DFT results

HSE06 (relaxed in HSE06) run on hydrogen interstitial defect in a-In-Nb-O, In/Nb = 5/1 (remark: a learned potential made the glass; not checked against measurements; leaves out levels buried in the valence band; some of its traps are shallow in r2SCAN, and may ionise in a larger cell) finished: σ across sites of the filled Kohn–Sham defect level (charge -1), hydroxyl with a trapped electron pair = 0.27 eV